Calculated properties

According to DFT (r2SCAN), NbZrN<sub>2</sub> in P4/nmm (on the lattice of HfZrN2) has a near-Fermi-level density of states (DOS, window half-width ≈ 0.2 eV) of 0.365 states/eV per atom.

According to DFT (PBEsol), B<sub>3</sub>PN<sub>2</sub> in Imm2 has a longitudinal sound velocity v<sub>l</sub> (polycrystalline) of 13.55 km/s, a transverse sound velocity v<sub>t</sub> of the polycrystalline aggregate of 8.717 km/s and a Debye characteristic temperature from elastic data of 1446 K.

According to PET-OMat-S (machine-learned potential), wurtzite CdSe in P63mc has a lattice thermal conductivity at 300 K, averaged over x, y and z of 8.493 W m-1 K-1, a phonon thermal conductivity perpendicular to the c-axis at 300 K of 8.020 W m-1 K-1, a lattice thermal conductivity κ<sub>L</sub> along c at 300 K of 9.438 W m-1 K-1 and a direction-averaged lattice contribution to the thermal conductivity at 300 K with every element isotopically pure of 8.674 W m-1 K-1. As measured, it has a thermal conductivity of 9 W/(m K) (300 K, approximate), a thermal conductivity of 6.2 W/(m K) (hexagonal, point group 6mm, single crystal, in the basal plane, 293 K) and a thermal conductivity of 6.9 W/(m K) (hexagonal, single crystal, along c).

At the DFT (r2SCAN) level, ScAlN2 in P-4m2 shows a directional harmonic mean hole mass ⟨1/m<sub>h</sub>*⟩⁻¹ of 1.901 m_e.

At the DFT (PBE) level, AlB2-type MgB2 in P6/mmm shows a near-Fermi-level density of states (DOS, window half-width ≈ 0.4 eV) of 0.227 states/eV per atom.

According to PET-OMat-S (machine-learned potential), PdSiGe in I-4m2 has a volume per atom of 17.7 Å³/atom.

According to DFT (PBEsol), VAlN<sub>2</sub> in P-4m2 has a lowest Γ-point phonon frequency excluding acoustic modes (imaginary reported as negative) of 237.4 cm⁻¹.

According to DFT (LDA), cubic BAs in F-43m (+1.2% biaxial strain in the (001) plane) has a directional harmonic mean hole mass ⟨1/m<sub>h</sub>*⟩⁻¹ of 0.225 m_e.